First-principles data

* bare WC(0001), ending in W, ordered monolayer of the phosphonic acid C8H19O3P (R-PO(OH)2 → RPO3H* + ½ H2, R = octyl), packing density 3.42 molecules/nm², 1 per supercell: rev-vdW-DF2 (remark: not checked against measurements) reaction energy per molecule relative to the uncoated surface and gas-phase molecules (negative = favorable) -3.18 eV, grafting energy per unit area from the vapour onto the ungrafted surface (negative = favourable) -10.9 eV/nm², Φ_bare 5.12 eV
* bare (110)-oriented RuAl surface, ordered monolayer of the alkyne C20H38 (R-C≡CH → RCC* + ½ H2, R = octadecyl), packing density 3.99 molecules/nm², 1 per supercell: optB88-vdW on rev-vdW-DF2 geometries (remark: not checked against measurements; r2SCAN+rVV10's magnetism here may be an artefact) reaction energy per molecule relative to the uncoated surface and gas-phase molecules (negative = favorable) -4.15 eV
* bare Ni(111) substrate, ordered monolayer of the carboxylic acid C12H24O3 (R-COOH → RCOO* + ½ H2, R = 11-hydroxyundecyl), packing density 5.5 molecules/nm², 2 per supercell: BEEF-vdW on rev-vdW-DF2 geometries (remark: not checked against measurements) reaction energy per molecule relative to the uncoated surface and gas-phase molecules (negative = favorable) -1.18 eV, Φ_bare 5.28 eV
* bare Ta(110), ordered monolayer of the thiol C18H38S (R-SH → RS* + ½ H2, R = octadecyl), 3.72 molecules per nm², 2 per cell: r2SCAN+rVV10 on rev-vdW-DF2 geometries (remark: not checked against measurements) reaction energy per molecule relative to the uncoated surface and gas-phase molecules (negative = favorable) -4.63 eV, Φ_bare 5.01 eV